Simulation summary

compound; case; method; remark; result
C_Si–F complex near the interface between SiO₂ and the polar faces of 4H-SiC; at a depth of 3.2 Å in 4H-SiC, measured from interface 1 between its Si face (0001) and SiO₂; DFT-HSE06; "one site in one model; a metastable level; includes a wider rearrangement of the stack; this method missed its lab check"; Fermi level above the 4H-SiC VBM at which charge states +3 and +2 have equal formation energy 0.71 eV
near-interface carbon interstitial in Al₂O₃/4H-SiC(0001); 2.8 Å into the amorphous Al2O3 from interface 1, the Si face, (0001), of 4H-SiC against Al2O3, bonded to 1 Al + 2 O at charge +2, bonded to 2 Al + 1 H + 1 O at charge -2; HISS; "one site in one model; the glass itself may hold the carrier; its rebonding leaves an atom further out short of a bond; the defect moves or rebonds away from this site; the same calculation in HSE06 missed its lab check"; Fermi level above the 4H-SiC VBM at which charge states -1 and -2 have equal formation energy 3.16 eV